First-principles data

formula & case & method & remark & result \\
\hline
Ga-Zn-O in the amorphous phase (Ga:Zn at. ratio 5:1) & Ga atom (neighbours O at 1.86, 1.93 and 1.99 Å; nearest metal Ga at 2.94 Å; 3.07 Å from the defect) with the most spin in its sphere at an O vacancy holding one H (charge 0; as H on metal; the missing O was bonded to 2 Ga and 1 Zn; nearest metals Ga at 1.6 Å, Zn at 2.1 Å, Ga at 2.8 Å, Ga at 3.1 Å and Ga at 3.2 Å) & HSE06 on r²SCAN geometries & a learned potential made the glass; this form is never the stable one in HSE06 & s-channel spin population in the atom's projector augmented-wave sphere 0.205 electrons; l = 1 projected spin population in the atom's PAW augmentation sphere 0.096 electrons; d component of the site-projected spin magnetisation (PAW sphere) 0.009 electrons \\
amorphous InGaZnO4 & O atom (neighbours Zn at 1.95 Å (which has 5 O), Ga at 2.06 Å (5 O), In at 2.10 Å (5 O), In at 2.21 Å (6 O); 2.57 Å from the defect) at an O vacancy with one H 2.9 Å away (charge 0; as H on metal; the missing O was bonded to 3 In and 1 Ga; the metals nearest to the vacant site are In at 1.8 Å, In at 2.2 Å, Ga at 2.2 Å, In at 3.4 Å and In at 3.6 Å) & r2SCAN meta-GGA & a learned potential made the glass; it may ionize in a larger cell; this form is never the stable one in HSE06 & s-channel spin population in the atom's projector augmented-wave sphere 0.003 electrons; l = 1 projected spin population in the atom's PAW augmentation sphere 0.048 electrons \\